DFT results

## Al diffusion within the Σ5 symmetric tilt grain boundary with (210) boundary plane and [001] tilt axis in fcc Rh
DFT-PBEsol results
remark: the same calculation in r2SCAN missed its lab check
segregation energy from its most stable site in bulk Rh (negative if bound): -0.35 eV

## F diffusion along the coincidence interface of Rh(111) with N-terminated wurtzite AlN(000-1), matched at 4:3 surface cells, rotated by 30°, AlN strained by -0.1% and -0.1%
RPBE results
remark: the same calculation in r2SCAN missed its lab check; an idealized interface
segregation energy from its most stable site in bulk Rh (negative if bound): -2.03 eV

## Al diffusion along the coincidence interface of Rh(111) with Al-terminated α-Al2O3(0001), matched at 3:1 surface cells, rotated by 30°, Al2O3 strained by -2.2% and -2.2%
DFT (r2SCAN) results
remark: this method missed its lab check; an idealized interface; the cell's two interfaces act on each other across the thin layer
segregation energy from its most stable site in bulk Rh (negative if bound): -0.39 eV

## diffusion of Ru along the Rh(111)–α-quartz SiO2(0001) coincidence boundary, SiO2 being O-terminated, 13:4 coincidence cell, rotation angle 13.9°, SiO2 strained by -1.5% and -1.5%
DFT (r2SCAN) results
remark: this method missed its lab check; an idealized interface; not relaxed in its magnetic state
segregation energy from its most stable site in bulk Rh (negative if bound): -0.24 eV

## Cl diffusion along the coincidence interface of Rh(111) with TiN(001), matched at 16:11 surface cells, rotated by 4.3°, TiN strained by 2.4% and -0.8%
DFT-PBEsol results
remark: the same calculation in r2SCAN missed its lab check; an idealized interface
segregation energy from its most stable site in bulk Rh (negative if bound): -1.72 eV